First-principles data

crystal  symmetry  case  method  remark  result
Co$_{5}$LiS$_{8}$  F-43m  at 300 K  DFT-r2SCAN  metallic, and in good metals electrons carry most of the heat; the lattice part leaves out scattering by electrons, so may be too high  lattice thermal conductivity κ$_{L}$ 19 W/(m·K); monoisotopic lattice thermal conductivity 19 W/(m·K); lattice thermal conductivity at a grain size of 100 nm 8.1 W/(m·K); thermal diffusivity of the lattice 8.3 mm²/s; ρc_v 2.32 MJ/(m³ K); specific-heat-weighted anharmonic phonon linewidth in percent of frequency 0.62
AlFeY$_{2}$O$_{6}$  P2$_{1}$/c  at 600 K  r²SCAN+U  -  lattice thermal conductivity (κ$_{l}$) along [100] 3.9 W/(m·K); lattice contribution to the b-axis thermal conductivity 3.5 W/(m·K); κ$_{lat}$ (c axis) 4.0 W/(m·K)
ullmannite-type IrBiTe  -  at 600 K  DFT-r2SCAN  -  lattice thermal conductivity κ$_{L}$ 5.9 W/(m·K); monoisotopic lattice thermal conductivity 5.9 W/(m·K); lattice thermal conductivity at a grain size of 100 nm 3.7 W/(m·K); thermal diffusivity of the lattice 3.4 mm²/s; ρc_v 1.74 MJ/(m³ K); specific-heat-weighted anharmonic phonon linewidth in percent of frequency 0.67
TiZn$_{2}$O$_{4}$  Fd-3m  at 600 K  DFT-r2SCAN  -  lattice thermal conductivity κ$_{L}$ 4.6 W/(m·K); monoisotopic lattice thermal conductivity 4.6 W/(m·K); lattice thermal conductivity at a grain size of 100 nm 3.4 W/(m·K); thermal diffusivity of the lattice 1.3 mm²/s; ρc_v 3.61 MJ/(m³ K); specific-heat-weighted anharmonic phonon linewidth in percent of frequency 7.5
Ca2TaWN5  Cmc21  at 600 K  DFT-r2SCAN  -  lattice thermal conductivity κ$_{L}$ 2.2 W/(m·K); monoisotopic lattice thermal conductivity 2.2 W/(m·K); lattice thermal conductivity at a grain size of 100 nm 2.0 W/(m·K); thermal diffusivity of the lattice 0.79 mm²/s; ρc_v 2.83 MJ/(m³ K); specific-heat-weighted anharmonic phonon linewidth in percent of frequency 5.8
La$_{2}$TeO$_{6}$  P2$_{1}$2$_{1}$2$_{1}$  at 300 K  DFT-r2SCAN  -  lattice thermal conductivity (κ$_{l}$) along [100] 3.0 W/(m·K); lattice contribution to the b-axis thermal conductivity 3.0 W/(m·K); κ$_{lat}$ (c axis) 2.8 W/(m·K)
Mn$_{5}$O$_{8}$  C2/m  at 300 K  r²SCAN+U  -  lattice thermal conductivity κ$_{L}$ 14 W/(m·K); monoisotopic lattice thermal conductivity 14 W/(m·K); lattice thermal conductivity at a grain size of 100 nm 8.2 W/(m·K); thermal diffusivity of the lattice 4.8 mm²/s; ρc_v 2.88 MJ/(m³ K); specific-heat-weighted anharmonic phonon linewidth in percent of frequency 1.0
BiLa$_{3}$O$_{7}$  Cmcm  at 300 K  DFT-r2SCAN  -  lattice thermal conductivity κ$_{L}$ 3.4 W/(m·K); monoisotopic lattice thermal conductivity 3.4 W/(m·K); lattice thermal conductivity at a grain size of 100 nm 2.3 W/(m·K); thermal diffusivity of the lattice 1.5 mm²/s; ρc_v 2.18 MJ/(m³ K); specific-heat-weighted anharmonic phonon linewidth in percent of frequency 4.4
ZnPdTeO6  P-31c  at 600 K  DFT-r2SCAN  -  lattice thermal conductivity κ$_{L}$ 4.4 W/(m·K); monoisotopic lattice thermal conductivity 4.4 W/(m·K); lattice thermal conductivity at a grain size of 100 nm 3.5 W/(m·K); thermal diffusivity of the lattice 1.3 mm²/s; ρc_v 3.39 MJ/(m³ K); specific-heat-weighted anharmonic phonon linewidth in percent of frequency 3.0
SnMnZnCuSe$_{4}$  I-4  at 300 K  r²SCAN+rVV10  -  lattice thermal conductivity (κ$_{l}$) along [100] 1.4 W/(m·K); lattice contribution to the b-axis thermal conductivity 1.4 W/(m·K); κ$_{lat}$ (c axis) 0.85 W/(m·K)
Bi$_{2}$Ba$_{3}$  P-3m1  at 600 K  r²SCAN+rVV10  -  lattice thermal conductivity κ$_{L}$ 0.46 W/(m·K); monoisotopic lattice thermal conductivity 0.46 W/(m·K); lattice thermal conductivity at a grain size of 100 nm 0.39 W/(m·K); thermal diffusivity of the lattice 0.51 mm²/s; ρc_v 0.90 MJ/(m³ K); specific-heat-weighted anharmonic phonon linewidth in percent of frequency 7.1
MnP$_{2}$S$_{6}$  C2  at 600 K  r²SCAN+rVV10  -  lattice thermal conductivity κ$_{L}$ 4.7 W/(m·K); monoisotopic lattice thermal conductivity 4.7 W/(m·K); lattice thermal conductivity at a grain size of 100 nm 3.3 W/(m·K); thermal diffusivity of the lattice 2.5 mm²/s; ρc_v 1.89 MJ/(m³ K); specific-heat-weighted anharmonic phonon linewidth in percent of frequency 1.8
In$_{2}$MnSe$_{3}$S  P1  at 300 K  r²SCAN+rVV10  -  lattice thermal conductivity (κ$_{l}$) along [100] 3.8 W/(m·K); lattice contribution to the b-axis thermal conductivity 3.8 W/(m·K); κ$_{lat}$ (c axis) 4.9 W/(m·K)
WSb$_{2}$O$_{6}$  P2$_{1}$  at 300 K  DFT-r2SCAN  -  lattice thermal conductivity (κ$_{l}$) along [100] 2.9 W/(m·K); lattice contribution to the b-axis thermal conductivity 2.0 W/(m·K); κ$_{lat}$ (c axis) 2.1 W/(m·K)
PtCs$_{2}$C$_{2}$  P-3m1  at 300 K  DFT-r2SCAN  -  lattice thermal conductivity (κ$_{l}$) along [100] 1.1 W/(m·K); lattice contribution to the b-axis thermal conductivity 1.1 W/(m·K); κ$_{lat}$ (c axis) 15 W/(m·K)
MgAs2O6  P-31m  at 300 K  DFT-r2SCAN  -  lattice thermal conductivity (κ$_{l}$) along [100] 25 W/(m·K); lattice contribution to the b-axis thermal conductivity 25 W/(m·K); κ$_{lat}$ (c axis) 9.4 W/(m·K)
ω-Zr  -  at 600 K  DFT-r2SCAN  metallic, and in good metals electrons carry most of the heat; by r2SCAN, their part is 18 W/(m K) at 300 K; the lattice part leaves out scattering by electrons, so may be too high  lattice thermal conductivity κ$_{L}$ 5.6 W/(m·K); monoisotopic lattice thermal conductivity 5.8 W/(m·K); lattice thermal conductivity at a grain size of 100 nm 4.6 W/(m·K); thermal diffusivity of the lattice 3.2 mm²/s; ρc_v 1.77 MJ/(m³ K); specific-heat-weighted anharmonic phonon linewidth in percent of frequency 2.7
ordered CaTe$_{0.5}$Se$_{0.5}$  R-3m  at 300 K  r²SCAN+rVV10  -  lattice thermal conductivity κ$_{L}$ 6.8 W/(m·K); monoisotopic lattice thermal conductivity 7.2 W/(m·K); lattice thermal conductivity at a grain size of 100 nm 4.3 W/(m·K); thermal diffusivity of the lattice 4.9 mm²/s; ρc_v 1.38 MJ/(m³ K); specific-heat-weighted anharmonic phonon linewidth in percent of frequency 1.2
BaMgPF  P4/nmm  at 300 K  DFT-r2SCAN  -  lattice thermal conductivity κ$_{L}$ 5.8 W/(m·K); monoisotopic lattice thermal conductivity 5.9 W/(m·K); lattice thermal conductivity at a grain size of 100 nm 3.8 W/(m·K); thermal diffusivity of the lattice 3.4 mm²/s; ρc_v 1.71 MJ/(m³ K); specific-heat-weighted anharmonic phonon linewidth in percent of frequency 1.4
MnCa$_{2}$SbO$_{6}$  P2$_{1}$/m  at 300 K  r²SCAN+U  -  lattice thermal conductivity (κ$_{l}$) along [100] 4.4 W/(m·K); lattice contribution to the b-axis thermal conductivity 5.7 W/(m·K); κ$_{lat}$ (c axis) 4.4 W/(m·K)
CrCoLa$_{2}$O$_{6}$  R-3  at 300 K  r²SCAN+U  -  lattice thermal conductivity κ$_{L}$ 3.9 W/(m·K); monoisotopic lattice thermal conductivity 3.9 W/(m·K); lattice thermal conductivity at a grain size of 100 nm 3.2 W/(m·K); thermal diffusivity of the lattice 1.3 mm²/s; ρc_v 2.86 MJ/(m³ K); specific-heat-weighted anharmonic phonon linewidth in percent of frequency 2.7
InAgGeTe$_{4}$  I-4  at 300 K  r²SCAN+rVV10  -  lattice thermal conductivity (κ$_{l}$) along [100] 2.4 W/(m·K); lattice contribution to the b-axis thermal conductivity 2.4 W/(m·K); κ$_{lat}$ (c axis) 1.9 W/(m·K)
LaKGeS$_{4}$  P2$_{1}$  at 300 K  r²SCAN+rVV10  -  lattice thermal conductivity κ$_{L}$ 0.80 W/(m·K); monoisotopic lattice thermal conductivity 0.81 W/(m·K); lattice thermal conductivity at a grain size of 100 nm 0.68 W/(m·K); thermal diffusivity of the lattice 0.55 mm²/s; ρc_v 1.45 MJ/(m³ K); specific-heat-weighted anharmonic phonon linewidth in percent of frequency 3.7
FeRuO4  P21/c  at 600 K  r²SCAN+U  -  lattice thermal conductivity (κ$_{l}$) along [100] 7.2 W/(m·K); lattice contribution to the b-axis thermal conductivity 7.0 W/(m·K); κ$_{lat}$ (c axis) 7.8 W/(m·K)
HgPb$_{2}$O$_{2}$I$_{2}$  C2/m  at 300 K  r²SCAN+rVV10  -  lattice thermal conductivity κ$_{L}$ 1.4 W/(m·K); monoisotopic lattice thermal conductivity 1.4 W/(m·K); lattice thermal conductivity at a grain size of 100 nm 1.1 W/(m·K); thermal diffusivity of the lattice 0.91 mm²/s; ρc_v 1.50 MJ/(m³ K); specific-heat-weighted anharmonic phonon linewidth in percent of frequency 3.2
Ca$_{3}$TeO$_{6}$  R-3  at 300 K  DFT-r2SCAN  -  lattice thermal conductivity κ$_{L}$ 3.4 W/(m·K); monoisotopic lattice thermal conductivity 3.4 W/(m·K); lattice thermal conductivity at a grain size of 100 nm 2.6 W/(m·K); thermal diffusivity of the lattice 1.4 mm²/s; ρc_v 2.43 MJ/(m³ K); specific-heat-weighted anharmonic phonon linewidth in percent of frequency 4.2
SnZnCu$_{2}$Se$_{3}$S  P1  at 300 K  DFT-r2SCAN  -  lattice thermal conductivity (κ$_{l}$) along [100] 6.0 W/(m·K); lattice contribution to the b-axis thermal conductivity 6.3 W/(m·K); κ$_{lat}$ (c axis) 6.7 W/(m·K)
NbMnO$_{4}$  C2/m  at 600 K  r²SCAN+U  -  lattice thermal conductivity κ$_{L}$ 4.0 W/(m·K); monoisotopic lattice thermal conductivity 4.0 W/(m·K); lattice thermal conductivity at a grain size of 100 nm 3.2 W/(m·K); thermal diffusivity of the lattice 1.4 mm²/s; ρc_v 2.96 MJ/(m³ K); specific-heat-weighted anharmonic phonon linewidth in percent of frequency 4.6
AgLaBaTe$_{3}$  Cmcm  at 300 K  r²SCAN+rVV10  -  lattice thermal conductivity (κ$_{l}$) along [100] 1.8 W/(m·K); lattice contribution to the b-axis thermal conductivity 0.66 W/(m·K); κ$_{lat}$ (c axis) 0.95 W/(m·K)
In$_{2}$ZnGeN$_{4}$  I-42m  at 600 K  DFT-r2SCAN  -  lattice thermal conductivity κ$_{L}$ 17 W/(m·K); monoisotopic lattice thermal conductivity 17 W/(m·K); lattice thermal conductivity at a grain size of 100 nm 8.9 W/(m·K); thermal diffusivity of the lattice 6.0 mm²/s; ρc_v 2.85 MJ/(m³ K); specific-heat-weighted anharmonic phonon linewidth in percent of frequency 1.7
FeIrBr6  P-31c  at 600 K  r²SCAN+U+rVV10  -  lattice thermal conductivity κ$_{L}$ 1.3 W/(m·K); monoisotopic lattice thermal conductivity 1.3 W/(m·K); lattice thermal conductivity at a grain size of 100 nm 1.1 W/(m·K); thermal diffusivity of the lattice 0.84 mm²/s; ρc_v 1.54 MJ/(m³ K); specific-heat-weighted anharmonic phonon linewidth in percent of frequency 3.1
SnCaF$_{6}$  R-3  at 300 K  DFT-r2SCAN  -  lattice thermal conductivity (κ$_{l}$) along [100] 1.2 W/(m·K); lattice contribution to the b-axis thermal conductivity 1.2 W/(m·K); κ$_{lat}$ (c axis) 1.5 W/(m·K)